{"formula": "FeCoPt3PdNi2", "sg": "Pmm2", "case": "(1,1) superlattice", "xc": "PBE", "density [g/cm³]": 14.15, "mean distance to the nearest neighbour [Å]": 2.618, "lattice constant a [Å]": 3.755, "lattice constant b [Å]": 3.825, "lattice constant c [Å]": 7.548, "mean distance from Fe to its 12 nearest neighbours [Å]": 2.642}
{"formula": "BiSbSe3", "case": "two-dimensional (2D) nanosheet, parallel bilayer, Se-on-Sb stacking", "xc": "vdW-DF-C09", "remark": "doubtful", "electron affinity [eV]": 4.9}